{"formula": "Ge(100)-(2×1):H with one H per dimer atom", "case": "etch step (*Ge)2(*GeH)Ge• + CH3Cl(g) → (*Ge)2(*GeH)GeCl + CH3(g) (the dangling bond taking Cl from CH3Cl), lateral cell size: 1.28 nm²", "xc": "r²SCAN+rVV10", "Ge-Cl distance at the transition state (a bond that the reaction forms) [Å]": 2.43, "chlorine–carbon separation in the transition state for the bond that breaks [Å]": 2.14, "lower bound on the magnitude of the TS imaginary frequency [cm-1]": 329}